Crystal & Space group & System & Method & Remark & Result \\
\hline
anatase TiO2 with 1 Zn for Ti and 2 Ta for Ti in 16 formula units & - & lowest arrangement found, stress-free & HSE06 on r2SCAN+rVV10 geometries & the same calculation in r2SCAN+rVV10 missed its lab check; the rutile cell can't hold a distortion that may lower it; these methods wrongly put other TiO2 phases below rutile & energy relative to the rutile phase -76.6 meV per formula unit \\
c-Si & - & S–Te defect pair (S_Si–Te_Si), in its lowest form at each charge & r2SCAN & - & relaxation volume (charge +1, Fermi level at the valence band top) 12.4 Å³; relaxation volume (charge +1, Fermi level at the conduction band bottom) 9.6 Å³; slope of the formation energy with tensile biaxial strain in the (001) plane (charge +1, Fermi level at the valence band top) -95 meV/%; slope of the formation energy with tensile strain under uniaxial stress along [110] (charge +1, Fermi level at the valence band top, minimum over orientations) -77 meV/%; slope of the formation energy with tensile strain under uniaxial stress along [110] (charge +1, Fermi level at the valence band top, maximum over orientations) -11 meV/% \\
(101) surface of α-cristobalite SiO2 with a single-silanol density of 4.9 nm⁻² & - & etch step (*NH)SiF2(CH3) + HCl(g) → *NH2 + SiClF2(CH3)(g) (HCl breaking the last Si-N back bond), 1.63 nm² cell & r2SCAN+rVV10 & the saddle covers only a later part of the step; charges from the smooth valence density & Bader charge of the reacting N atom at the transition state -1.71 e; Bader charge of the reacting Si atom at the transition state 3.02 e; Bader charge of the reacting Cl atom at the transition state -0.76 e; Bader charge of the reacting H atom at the transition state 0.48 e \\
O-site vacancy in 1:1 In:Zn amorphous oxide (cation atomic ratio) & - & - & HSE06 (relaxed in HSE06) + transition-state theory with r2SCAN prefactors & a learned potential made the glass; not checked against measurements & standard deviation over samples of the activation energy of the defect's diffusivity (charge +2, 100 to 400 °C) 0.14 eV \\
a free-standing (100) film of 6 cation layers cut from polar orthorhombic (Pca21) ZrO2 & - & polar axis c, 1×2 cell, bare, doped with 1 Ta for Zr and 1 N for O per 51 Å² cell, dopants in the second cation layer & PBEsol on r2SCAN+rVV10 geometries & not checked against measurements; the doped film is only metastable & solution energy (taking up monoclinic TaON and giving off monoclinic ZrO2) 0.423 eV per Ta; change on doping in the vacuum-level step (face near the dopants minus far face) -0.07 eV \\
gas-phase reaction Zn(C5Me5)2 → Zn(C5Me5) + C5Me5 & - & - & PBE0-D3(BJ) & not checked against measurements & reaction entropy at 298 K and 1 bar 179 J/(mol K) \\
LaCl3(10-10) & - & reaction La* + 3 Cl* + 3 Hacnac(g) → La vacancy + La(acnac)3(g) + 3 HCl(g) (acnac = 4-iminopent-2-en-2-olate) at a top La atom (originally bonded to 8 Cl), 1.96 nm² cell & r2SCAN+rVV10 & this method missed its lab check on which materials etch & overall reaction energy per atom removed 5.29 eV \\
rhombohedral YOF & R-3m & interstitial C, in the growth that favours it most, with chemical potentials relative to the elements of 0 eV for C & r2SCAN with HSE06 band edges & a lower state may be missing; an unsure finite-size correction; not checked against measurements & formation energy with Fermi level at valence band top (charge -4) 25.76 eV \\
ZrSiO4 & I4_1/amd, #141 & Na dopant on a Si site & r2SCAN & this charge state isn't settled & distance from the Na atom to its nearest neighbour, O (charge 0) 1.99 Å; displacement of the Na atom from the lattice site (charge 0) 1.46 Å; distance from the Na atom to its nearest neighbour, O (charge -2) 1.95 Å; displacement of the Na atom from the lattice site (charge -2) 0.36 Å; distance from the Na atom to its nearest neighbour, O (charge -3) 1.96 Å; displacement of the Na atom from the lattice site (charge -3) 0.01 Å \\
gaseous InMe(OMe) & - & name: methoxo(methyl)indium & binary-encounter-Bethe (BEB) theory on G0W0 levels//ωB97X-D3(BJ) & not checked against measurements & electron energy at the peak of the ionization cross section 76 eV \\
Nb4N3 & I4/mmm, #139 & vanadium diffusing by the vacancy mechanism, on Nb's site, paired with a vacancy of Nb & RPBE on r2SCAN geometries & - & magnetic moment of V (in the lowest state) 1.04 μB \\
amorphous In-Zn mixed oxide with a molar In-to-Zn ratio of 1:3 & - & Zn atom (bonded to 4 O and 1 H; to 4 O without the defect; 1.83 Å from the defect) at interstitial H (charge -1; as H on metal; nearest metals Zn at 1.5 Å, Zn at 1.8 Å, Zn at 2.1 Å, Zn at 2.7 Å and Zn at 3.1 Å) & LAK on r2SCAN geometries & such values missed their lab check; a learned potential made the glass; usually not the lowest form at this charge & quadrupole coupling C_Q of ⁶⁷Zn -18.4 MHz \\
ferroelectric LiNbO3 & - & Rh dopant on a Nb site & HSE06 & this charge state isn't settled & distance from the Rh atom to its nearest neighbour, O (charge +4) 1.79 Å; displacement of the Rh atom from the lattice site (charge +4) 0.62 Å; distance from the Rh atom to its nearest neighbour, O (charge +1) 1.82 Å; displacement of the Rh atom from the lattice site (charge +1) 0.09 Å; distance from the Rh atom to its nearest neighbour, O (charge 0) 1.79 Å; displacement of the Rh atom from the lattice site (charge 0) 0.12 Å \\
Ge(111) covered by 1 ML F (one per top Ge atom) & - & etch step Cl2(g) → Cl (on a further Ge) + Cl (on a further Ge), with the surface's Ge-Ge and Ge-Ge parted, and Ge-F formed (the first reaction of Cl2 near the Ge-Ge back bond of (*Ge)GeF3; once the site has reacted with 2 F2), 1.25 nm² cell & r2SCAN+rVV10 & this method missed its lab check on barriers; a ligand bridges two atoms, which the equation doesn't show; an adsorbed atom starts beneath the surface; another bond may react more easily & reverse barrier 1.87 eV \\
amorphous In-Zn mixed oxide with a molar In-to-Zn ratio of 1:5 & - & Zn atom (bonded to 5 O; 3.46 Å from the defect) at interstitial H (charge -1; as H on metal; nearest metals Zn at 1.7 Å, Zn at 1.7 Å, Zn at 1.7 Å, Zn at 3.3 Å and Zn at 3.4 Å) & HSE06 on r2SCAN geometries & such values missed their lab check; a learned potential made the glass; usually not the lowest form at this charge & quadrupole coupling C_Q of ⁶⁷Zn -13.6 MHz \\
Lu2Ni2Al & Immm, #71 & - & RPBE + Boltzmann transport & the same calculation in r2SCAN missed its lab check & phonon-limited resistivity at 673 K (along a) 29.3 μΩ cm; phonon-limited resistivity at 673 K (along b) 112 μΩ cm; phonon-limited resistivity at 673 K (along c) 59.8 μΩ cm; phonon-limited resistivity at 673 K (averaged over directions) 50.2 μΩ cm \\
amorphous In-Zn oxide (In:Zn = 5:1) & - & O atom (bonded to 4 In; 3.32 Å from the defect) at interstitial H (charge +1; as a hydroxyl; nearest metals In at 2.5 Å, In at 2.6 Å, In at 2.7 Å, In at 2.8 Å and In at 3.2 Å) & r2SCAN & such values missed their lab check; a learned potential made the glass & quadrupole coupling C_Q of ¹⁷O 1.46 MHz; field-gradient asymmetry η 0.35 \\
Hf(N(CH3)2)(NH2)* → Hf(NH2)* + N(CH3)2* over the Hf/N-terminated HfN (100) surface & - & - & r2SCAN+rVV10//rev-vdW-DF2 & the same calculation in rev-vdW-DF2 missed its lab check & activation barrier from the adsorbed reactant 1.84 eV \\
cubic diamond (C) & - & Mg–O defect pair (Mg_C–O_C), charge -1, spin 1/2, about Cs symmetry, nucleus: C with 4 C at 1.53 to 1.55 Å, 2.34 Å from the atom with the most spin & HSE06 & - & isotropic ¹³C hyperfine coupling a 26.7 MHz; axial ¹³C hyperfine coupling b (A∥ = a + 2b) 3.06 MHz; net spin on the atom (in its Voronoi cell) 0.025 electrons; net s spin on the atom (in its PAW sphere) 0.004 electrons; net p spin on the atom (in its PAW sphere) 0.013 electrons \\
the gas-phase insertion RhH(CO)4 + GeH2 → Rh(GeH3)(CO)4 & - & - & PBE0-D3(BJ)//ωB97X-D3(BJ) & the same calculation in ωB97M-V missed its lab check on transition metals' reaction enthalpies & reaction enthalpy at 298 K -222.5 kJ/mol \\
Hf & P63/mmc & Na migration by the vacancy mechanism, on Hf's site, paired with a vacancy of Hf & PBEsol on r2SCAN geometries & the same calculation in r2SCAN missed its lab check on differences between solutes & activation energy of diffusion with equilibrium vacancies 3.19 eV; activation energy of diffusion at a fixed vacancy concentration 0.84 eV \\
bare Pt(111) & - & ordered monolayer of the thiol C7H8S (R-SH → RS* + ½ H2, R = benzyl), 3.75 molecules per nm², 1 per cell & optB88-vdW on rev-vdW-DF2 geometries & not checked against measurements; noisy by about 0.05 eV & work function of the uncoated surface 6.00 eV \\
amorphous In-Ga-Zn oxide (In:Ga:Zn = 1:1:4) & - & O atom (bonded to 4 Zn; 3.89 Å from the defect) at interstitial H (charge -1; as H on metal; nearest metals Zn at 1.8 Å, Ga at 1.8 Å, Zn at 2.2 Å, Zn at 2.5 Å and Zn at 2.7 Å) & HSE06 on r2SCAN geometries & such values missed their lab check; a learned potential made the glass; usually not the lowest form at this charge & quadrupole coupling C_Q of ¹⁷O 2.64 MHz \\
HfZrO4 & Pc, #7 & Al–W defect pair (Al_Hf–W_Hf), polar orthorhombic phase, Hf and Zr in alternate (001) planes, charge -1, spin 1, about C1 symmetry, nucleus: Zr with 7 O at 2.02 to 2.34 Å, 3.41 Å from the atom with the most spin & r2SCAN on HSE06 geometries & not checked against measurements & quadrupole coupling eQVzz/h of ⁹¹Zr -28.9 MHz \\
OH⁻-induced splitting of GeH2(OH)-SeGeH3 (GeSe model cluster) at its Ge–Se bond under aqueous conditions & - & 3 further explicit waters, etchant at 1 mol/L, direct path with no adduct & r2SCAN-D4/SMD//B3LYP-D4 & this method missed its lab check & Gibbs energy barrier at 25 °C (largest rise from the reactants or any minimum reached first) 32.6 kJ/mol; log10 of the Eyring rate per bond in s⁻¹ (25 °C, 1 mol/L of etchant) 7.1 \\
TaBr5 + CH3OH → Ta(CH3O)Br4 + HBr (gas-phase protonolysis) & - & - & ωB97X-D3(BJ) & - & reaction entropy at 298 K and 1 bar 0.1 J/(mol K) \\
alpha-Ga2O3 & - & Re dopant on a Ga site & r2SCAN & - & distance from the Re atom to its nearest neighbour, O (charge +4) 1.81 Å; displacement of the Re atom from the lattice site (charge +4) 0.12 Å; distance from the Re atom to its nearest neighbour, O (charge +3) 1.80 Å; displacement of the Re atom from the lattice site (charge +3) 0.10 Å; distance from the Re atom to its nearest neighbour, O (charge +2) 1.92 Å; displacement of the Re atom from the lattice site (charge +2) 0.10 Å \\
Ti(NMe2)4 adsorbed on hydroxylated rutile SnO2(110), with 4.7 terminal OH and 4.7 bridging OH per nm² & - & coverage 0.78 per nm², reacted: TiC8H25N4 (with H from the surface, on O) & HSE06-D3//r2SCAN+rVV10 & not checked against measurements; depends on the slab's thickness; other products may be lower & reactive adsorption energy from the gas (negative if exothermic) -1.73 eV \\
glassy Si2N2O & - & reaction Si-O + CH3OH → Si-OCH3 + H-O of one molecule with one Si-O bond, at one 1.63 Å bond picked for a low transition state, with the attacked Si bonded to 3 O and 1 N, and the leaving O to 2 Si at an angle of 122° to the bond & PBE0-D3(BJ) on r2SCAN+rVV10 geometries & the same calculation in r2SCAN+rVV10 missed its lab check on reaction energies; a learned potential made the glass; the attacked bond doesn't fully break & reaction energy (from the free gas and the empty glass, negative if favourable) -0.54 eV \\
α-Ti & P6_3/mmc, #194 & diffusion of Ti-site Mn via Ti vacancies, path: the lowest for long-range travel within one plane & PBEsol & a rival form or path lies close; this method missed its lab check & migration barrier at a hydrostatic volume change of -1.5% 0.555 eV; migration barrier at a hydrostatic volume change of +1.5% 0.588 eV; migration barrier at -2% biaxial strain in the (001) plane 0.579 eV; migration barrier at -1% strain under uniaxial stress along [100] in the most favourable orientation 0.551 eV; migration barrier at +1% strain under uniaxial stress along [100] in the most favourable orientation 0.570 eV \\
WO(CH3O)2Cl2 + CH3OH → WO(CH3O)3Cl + HCl (gas-phase protonolysis) & - & - & r2SCAN-D4//ωB97X-D3(BJ) & the same calculation in ωB97M-V missed its lab check on transition metals' reaction enthalpies & reaction enthalpy at 298 K 9.7 kJ/mol \\
Si vacancy near the 4H-SiC/nitrided SiO2 interface, polar faces & - & 3.2 Å into the 4H-SiC from interface 1, the Si face, (0001), of 4H-SiC against nitrided SiO2, at a site bonded to 4 C & TASK & one site in one model; the defect moves or rebonds away from this site; a broken-symmetry spin state; the same calculation in HSE06 missed its lab check & effective correlation energy U (charge -1) 0.56 eV \\